Formula; Symmetry; Case; Method; Remark; Isotropic average of the dilute-limit defect resistivity per at.% [μΩ cm per at.%]
TiSi₂; #63; Fᵢ center; LAK + defect scattering theory; not checked against measurements; 46.3